With MACE-MPA-0 (machine-learned potential), we obtain for MnInF4 (P-43m) (remark: not the ground state) a lowest zone-centre optic mode frequency (negative when imaginary) of -41.77 cm⁻¹.